Simulation summary

crystal & system & theory & remark & electron-impact ionization rate coefficient (Maxwellian electrons, kT = 2 eV) [m³/s] & electron-impact ionization rate coefficient (Maxwellian electrons, kT = 3 eV) [m³/s] & electron-impact ionization rate coefficient (Maxwellian electrons, kT = 5 eV) [m³/s] & electron-impact ionization rate coefficient (Maxwellian electrons, kT = 10 eV) [m³/s] \\
\hline
gaseous CoBr(CO)3 & name: bromotricarbonylcobalt & binary-encounter-Bethe (BEB) theory on Hartree-Fock orbitals with an ωB97M-V threshold & not checked against measurements; Hartree-Fock's electronic state may differ from DFT's; a ground state's spin is unsure & 3.8e-16 & 2.8e-15 & 1.7e-14 & 8.7e-14 \\
gaseous HCS & name: thioformyl radical & binary-encounter-Bethe (BEB) theory on Hartree-Fock orbitals with an ωB97M-V threshold & not checked against measurements & 2.6e-16 & 1.8e-15 & 9.8e-15 & 4.5e-14 \\
gaseous ZrF4(OH2) & name: aquatetrafluorozirconium & binary-encounter-Bethe (BEB) theory on Hartree-Fock orbitals with an ωB97M-V threshold & not checked against measurements; its ionization threshold is unsure; Hartree-Fock's electronic state may differ from DFT's & 1.5e-17 & 2.9e-16 & 3.8e-15 & 3.4e-14 \\
gaseous Mg(NH2)(NEt2) & name: amido(diethylamido)magnesium & binary-encounter-Bethe (BEB) theory on Hartree-Fock orbitals with an ωB97M-V threshold & not checked against measurements & 9.1e-16 & 5.3e-15 & 2.9e-14 & 1.4e-13 \\
gaseous Nb(NEt2) & name: (diethylamido)niobium & binary-encounter-Bethe (BEB) theory on Hartree-Fock orbitals with an ωB97M-V threshold & not checked against measurements; Hartree-Fock's electronic state may differ from DFT's & 2.4e-15 & 1e-14 & 4.2e-14 & 1.6e-13 \\
gaseous c-C4HF7 & name: heptafluorocyclobutane & binary-encounter-Bethe (BEB) theory on Hartree-Fock orbitals with an ωB97M-V threshold & not checked against measurements; its ionization threshold is unsure & 2.8e-17 & 3.9e-16 & 4.4e-15 & 4e-14 \\
gaseous BH2F & name: fluoroborane & binary-encounter-Bethe (BEB) theory on Hartree-Fock orbitals with an ωB97M-V threshold & not checked against measurements & 2.4e-17 & 2.8e-16 & 2.5e-15 & 1.7e-14 \\
gaseous AuCl(PF3) & name: chloro(trifluorophosphine)gold & binary-encounter-Bethe (BEB) theory on Hartree-Fock orbitals with an ωB97M-V threshold & not checked against measurements; Hartree-Fock's electronic state may differ from DFT's & 2.6e-16 & 2.2e-15 & 1.5e-14 & 8e-14 \\
gaseous Co(O2CH)2 & name: bis(formato)cobalt & binary-encounter-Bethe (BEB) theory on Hartree-Fock orbitals with an ωB97M-V threshold & not checked against measurements; Hartree-Fock's electronic state may differ from DFT's & 7.9e-17 & 8.9e-16 & 7.8e-15 & 5.3e-14 \\
gaseous TaCl & name: tantalum monochloride & binary-encounter-Bethe (BEB) theory on Hartree-Fock orbitals with an ωB97M-V threshold & not checked against measurements; its ionization threshold is unsure; Hartree-Fock's electronic state may differ from DFT's; a ground state's spin is unsure & 7.7e-16 & 4.3e-15 & 2e-14 & 8e-14 \\
gaseous AlF3(py) & name: trifluoro(pyridine)aluminium & binary-encounter-Bethe (BEB) theory on Hartree-Fock orbitals with an ωB97M-V threshold & not checked against measurements & 1.2e-16 & 1.3e-15 & 1.1e-14 & 7.5e-14 \\
gaseous PtBr2(CO)2 & name: dibromodicarbonylplatinum & binary-encounter-Bethe (BEB) theory on Hartree-Fock orbitals with an ωB97M-V threshold & not checked against measurements; Hartree-Fock's electronic state may differ from DFT's & 5.9e-16 & 4.5e-15 & 2.7e-14 & 1.3e-13 \\
gaseous RuCl(CO)4 & name: tetracarbonylchlororuthenium & binary-encounter-Bethe (BEB) theory on Hartree-Fock orbitals with an ωB97M-V threshold & not checked against measurements; Hartree-Fock's electronic state may differ from DFT's & 4.1e-16 & 3e-15 & 1.9e-14 & 1e-13 \\
gaseous RhI & name: rhodium monoiodide & binary-encounter-Bethe (BEB) theory on Hartree-Fock orbitals with an ωB97M-V threshold & not checked against measurements; its ionization threshold is unsure; Hartree-Fock's electronic state may differ from DFT's & 1.2e-15 & 6.8e-15 & 3.1e-14 & 1.2e-13 \\
gaseous Zr(iPr)Cl3 & name: trichloro(isopropyl)zirconium & binary-encounter-Bethe (BEB) theory on Hartree-Fock orbitals with an ωB97M-V threshold & not checked against measurements; Hartree-Fock's electronic state may differ from DFT's & 3.5e-16 & 3.3e-15 & 2.4e-14 & 1.4e-13 \\
gaseous TiCl(OH)3 & name: chlorotrihydroxotitanium & binary-encounter-Bethe (BEB) theory on Hartree-Fock orbitals with an ωB97M-V threshold & not checked against measurements; Hartree-Fock's electronic state may differ from DFT's & 1.6e-16 & 1.6e-15 & 1.2e-14 & 6.9e-14 \\
gaseous ReH3 & name: rhenium trihydride & binary-encounter-Bethe (BEB) theory on Hartree-Fock orbitals with an ωB97M-V threshold & not checked against measurements; Hartree-Fock's electronic state may differ from DFT's; a ground state's spin is unsure & 2.4e-16 & 1.8e-15 & 1.1e-14 & 5.4e-14 \\
gaseous BH2(NH3) & name: amminedihydridoboron & binary-encounter-Bethe (BEB) theory on Hartree-Fock orbitals with an ωB97M-V threshold & not checked against measurements & 1.3e-15 & 5.1e-15 & 1.8e-14 & 6.3e-14 \\
gaseous HfF4(PH3) & name: tetrafluoro(phosphine)hafnium & binary-encounter-Bethe (BEB) theory on Hartree-Fock orbitals with an ωB97M-V threshold & not checked against measurements; Hartree-Fock's electronic state may differ from DFT's & 5.9e-17 & 7.3e-16 & 7e-15 & 5.1e-14 \\
gaseous Ti(NCO)(OMe)3 & name: (isocyanato)trimethoxotitanium & binary-encounter-Bethe (BEB) theory on Hartree-Fock orbitals with an ωB97M-V threshold & not checked against measurements; Hartree-Fock's electronic state may differ from DFT's & 2.7e-16 & 2.5e-15 & 1.8e-14 & 1.1e-13 \\
gaseous SeH & name: selenium monohydride & binary-encounter-Bethe (BEB) theory on Hartree-Fock orbitals with an ωB97M-V threshold & not checked against measurements & 2.1e-16 & 1.6e-15 & 9.1e-15 & 4.1e-14 \\
gaseous SiFBrI2 & name: bromofluorodiiodosilane & binary-encounter-Bethe (BEB) theory on Hartree-Fock orbitals with an ωB97M-V threshold & not checked against measurements & 5.5e-16 & 4.5e-15 & 2.8e-14 & 1.3e-13 \\
gaseous C6F14 & name: perfluorohexane & binary-encounter-Bethe (BEB) theory on Hartree-Fock orbitals with an ωB97M-V threshold & not checked against measurements; its ionization threshold is unsure & 2.2e-17 & 3.8e-16 & 5.5e-15 & 5.8e-14 \\
gaseous BaF2 & name: barium difluoride & binary-encounter-Bethe (BEB) theory on Hartree-Fock orbitals with an ωB97M-V threshold & not checked against measurements; too low, as an outer core shell is left out & 1.2e-16 & 1.1e-15 & 7.3e-15 & 3.9e-14 \\
gaseous Ir(thd) & name: (2,2,6,6-tetramethyl-3,5-heptanedionato)iridium & binary-encounter-Bethe (BEB) theory on Hartree-Fock orbitals with an ωB97M-V threshold & not checked against measurements; Hartree-Fock's electronic state may differ from DFT's & 1.8e-15 & 1e-14 & 5.3e-14 & 2.5e-13 \\
gaseous LuCl3 & name: lutetium trichloride & binary-encounter-Bethe (BEB) theory on Hartree-Fock orbitals with an ωB97M-V threshold & not checked against measurements; Hartree-Fock's electronic state may differ from DFT's & 1.9e-16 & 2e-15 & 1.6e-14 & 8.7e-14 \\
gaseous TaCl2 & name: tantalum dichloride & binary-encounter-Bethe (BEB) theory on Hartree-Fock orbitals with an ωB97M-V threshold & not checked against measurements; Hartree-Fock's electronic state may differ from DFT's; a ground state's spin is unsure & 7.2e-16 & 4.3e-15 & 2.3e-14 & 9.8e-14 \\
gaseous Sb(SiMe3)2 & name: bis(trimethylsilyl)antimony & binary-encounter-Bethe (BEB) theory on Hartree-Fock orbitals with an ωB97M-V threshold & not checked against measurements & 1.8e-15 & 1e-14 & 5.2e-14 & 2.3e-13 \\
gaseous dioxane & name: 1,4-dioxane & binary-encounter-Bethe (BEB) theory on Hartree-Fock orbitals with an ωB97M-V threshold & not checked against measurements & 1.9e-16 & 1.6e-15 & 1.2e-14 & 7.1e-14 \\
gaseous IrCp(C2H4)2 & name: (cyclopentadienyl)bis(ethylene)iridium & binary-encounter-Bethe (BEB) theory on Hartree-Fock orbitals with an ωB97M-V threshold & not checked against measurements; Hartree-Fock's electronic state may differ from DFT's & 1.2e-15 & 7.6e-15 & 4.2e-14 & 2e-13 \\
gaseous TaI3 & name: tantalum triiodide & binary-encounter-Bethe (BEB) theory on Hartree-Fock orbitals with an ωB97M-V threshold & not checked against measurements; Hartree-Fock's electronic state may differ from DFT's; a ground state's spin is unsure & 1.1e-15 & 7.5e-15 & 4.1e-14 & 1.8e-13 \\
gaseous Y(vinyl)Cl2 & name: dichloro(vinyl)yttrium & binary-encounter-Bethe (BEB) theory on Hartree-Fock orbitals with an ωB97M-V threshold & not checked against measurements; Hartree-Fock's electronic state may differ from DFT's & 3.5e-16 & 3.2e-15 & 2.1e-14 & 1.1e-13 \\